Hg2BeTe3 (Cmc21) | r2SCAN+rVV10 | enthalpy of formation: -0.25 eV atom⁻¹
tetragonal Hf2NiAl8 intermetallic (P4/mmm) | r²SCAN | enthalpy of formation: -0.44 eV atom⁻¹
monoclinic Zn2InPN4 (Pc) | r2SCAN+rVV10 | enthalpy of formation: -0.50 eV atom⁻¹
monoclinic MnCu47Sn16 intermetallic (Cm) | r²SCAN | enthalpy of formation: 0.03 eV atom⁻¹
SnIrSe (P21/c) | r²SCAN | enthalpy of formation: -0.46 eV atom⁻¹
perovskite cadmium metastannate | HSEsol | enthalpy of formation: -1.52 eV atom⁻¹
orthorhombic CeRhZn2 intermetallic (Cmcm) | r²SCAN | enthalpy of formation: -0.62 eV atom⁻¹
Rh3BSb (P-1) | r²SCAN | enthalpy of formation: -0.41 eV atom⁻¹